one Sr atom on a free-standing octahedral (1T) ZrS<sub>2</sub> monolayer missing one S atom from the upper face and a nearest S atom from the lower face, where the adatom comes to rest; r²SCAN+rVV10 (remark: this method missed its lab check); distance from the sheet's mid-plane 2.83 Å
cobalt metal [Fm-3m, No. 225], silicon as a solute on the (111) face, vicinal (332) face without reconstruction, 11.3 Å terraces separated by close-packed B ledges (triangular microfacets), one ledge-attached Si adatom per 7.3 Å of ledge; GGA-PBEsol (remark: converged only to about 0.04 eV); change in work function (Φ − Φ<sub>clean</sub>) 0.10 eV
reaction SiH<sub>2</sub>I<sub>2</sub>* → SiH<sub>2</sub>I* + I* on Si-terminated IrSi(011) (axes b < a < c) precovered with 5.1 F per nm², in-plane cell area 1.57 nm²; harmonic transition-state theory on RPBE//rev-vdW-DF2 (remark: it may split as it lands; the reactant is unbound in this method, so this means little); log10(k<sub>f</sub>/s⁻¹) at 200 °C 3.9; log10(k<sub>f</sub>/s⁻¹) at 300 °C 5.3; log10(k<sub>f</sub>/s⁻¹) at 400 °C 6.4
amorphous WO<sub>3</sub> network, reaction W-O + H2S → W-SH + H-O of one molecule with one W-O bond, at a typical W–O–W linkage of 124°, breaking bond 1.81 Å, target W bonded to 4 O, leaving O to 2 W; r²SCAN+rVV10 (remark: not checked against measurements; a learned potential made the glass; its cells are open ones, with large voids; the search is unsure in glasses with a metal); relative energy ΔE of the reactant complex (free gas + empty glass = 0) -0.52 eV
the reaction CH3C* → CH2C* + H* on Al/Cu-terminated θ-CuAl2(101); harmonic transition-state theory on optB88-vdW//rev-vdW-DF2 (remark: the same calculation in rev-vdW-DF2 missed its lab check on barriers); log10(k<sub>f</sub>/s⁻¹) at 200 °C 2.3; log10(k<sub>f</sub>/s⁻¹) at 300 °C 4.1; log10(k<sub>f</sub>/s⁻¹) at 400 °C 5.4
non-crystalline In-Zn oxide of metal composition In:Zn = 2:1, O atom (bonded to 3 In and 1 Zn; 3.03 Å from the defect) at an O vacancy (charge +2; the missing O was bonded to 4 In; nearest metals In at 2.3 Å, In at 2.4 Å, In at 2.5 Å, In at 2.8 Å and Zn at 3.4 Å); r²SCAN (remark: such values missed their lab check; a learned potential made the glass); ¹⁷O quadrupole coupling C_Q (eQV_zz/h) -1.89 MHz; EFG asymmetry parameter η 0.77
β-Si<sub>3</sub>N<sub>4</sub>(0001) with surface group densities of 6.0 nm⁻² for NH<sub>2</sub> and 6.0 nm⁻² for NH, etch step (*N)Si(OH)3 + H2O(g) + H2O(g) → *NH + H2O(g) + Si(OH)4(g) (H2O breaking the last Si-N back bond, with a second H2O as the proton's relay; once the site has reacted with 2 H2O), simulation cell of 1.50 nm²; transition-state theory on HSE06-D3(BJ)//r²SCAN+rVV10 with a ωB97M-V cluster correction (remark: r2SCAN+rVV10 missed its lab check on barriers); log₁₀[k(25 °C)/s⁻¹] for reaction from the adsorbed complex -19.0; log₁₀[k(250 °C)/s⁻¹] for reaction from the adsorbed complex -5.4; log₁₀[k(600 °C)/s⁻¹] for reaction from the adsorbed complex 1.9
W diffusion along the Σ9 (221)[1-10] STGB in fcc Ir; GGA-PBEsol (remark: the same calculation in r2SCAN missed its lab check); Q ∥ [1-10] (incl. any defect formation) 3.55 eV; Q ∥ [11-4] (incl. any defect formation) 3.73 eV; activation energy in the easiest direction minus the bulk value -1.61 eV; difference between grain-boundary and bulk activation energies plus segregation energy (lowest-barrier direction) -1.81 eV